## quartz-type germanium oxide, arsenic interstitial (As$_\text{i}$), lowest-energy state along the hop path
GGA-PBEsol results
remark: a rival form or path lies close; not checked against measurements
lowest principal value of the elastic dipole tensor for q = -1, E$_{F}$ = E$_{VBM}$ (positive = expansive): 4.8 eV
middle eigenvalue of the elastic dipole tensor, charge state -1, E$_{F}$ at the valence band maximum (positive for lattice expansion): 6.8 eV
highest elastic dipole principal value for the defect with charge -1, Fermi level at the top of the valence band (expansion positive): 12.6 eV